{"compound": "a-InGaZnO4 model prepared by cooling at 270 K/ps", "system": "Zn atom (bonded to 4 O at 1.90 to 2.01 Å) (the lower in coupling of 2 such), melt-quench model no. 5, without defects", "method": "LAK on r²SCAN geometries", "remark": "such values missed their lab check; a learned potential made the glass", "⁶⁷Zn C_Q [MHz]": -17.8}